Calculated properties

1. Ge3SSe3Te2 (space group P3m1), (0001) in-plane biaxial strain of -3.6%: rev-vdW-DF2 N(E) within ~0.2 eV of EF 0.421 states/eV per atom, strain-induced change in total energy 23.70 meV atom⁻¹, mean in-plane normal stress in the tension-positive convention -5.031 GPa
2. Mg2Zn2SiGeO8 (space group Cm), at 16 GPa: DFT-PBEsol hole effective mass (harmonic mean over directions) 1.684 m0
3. Yb4SiSe3 (space group I4/mmm): PET-OMat-S (machine-learned potential) minimum optical phonon frequency ω_min at the Γ point (imaginary modes negative) 60.75 cm⁻¹
4. HfMn3Ga8 (space group P3m1): DFT-r2SCAN volume 16.2 Å³ per atom
5. Nb4MoGa (space group P4/mcc), on the lattice of Hf4MoGa: vdW-DF-cx N(E) within ~0.4 eV of EF 1.246 states/eV per atom
6. Ti2CrCoPt2Al2 (space group Pmmm): DFT-r2SCAN (remark: doubtful) net magnetic moment μ 0.13 Bohr magnetons per atom
7. ordered In0.25Ga0.75As0.75P0.25 (space group R3m): DFT-r2SCAN volumetric mass density 5.119 g cm⁻³, nearest-neighbor distance averaged over all atoms 2.439 Å, lattice parameter along the a axis 4.050 Å, lattice constant c 39.72 Å, mean distance d_avg of the 4 nearest atoms from the P site 2.474 Å
8. Mn3PtPdNi7 (space group Pmmm), pressurized to 1.5 GPa: DFT (LDA) net magnetic moment μ 1.06 Bohr magnetons per atom
9. C10H4N4S4 (space group P2_1/c): DFT-r2SCAN CBM effective mass 3.11 m0
10. V3WNi3Si5 (space group R3m): BEEF-vdW (remark: doubtful: it includes the strain energy of another functional's geometry) ΔHf -0.04 eV atom⁻¹
11. Al7P6Sb (space group Cm), under uniaxial strain of +1.5% in the [010] direction: DSH computed band gap 1.47 eV
12. CoCuSn (space group I4mm), pressurized to 8 GPa: PBEsol+SOC net magnetic moment μ 0.21 Bohr magnetons per atom